We ran PBE0-D3(BJ)//ωB97X-D3(BJ) on dissociative electron capture by gaseous CoCl(CO) to form the CoCl⁻ anion and neutral CO (remark: not checked against measurements) and found that its thermodynamic threshold (T = 0 K) is 0.49 eV.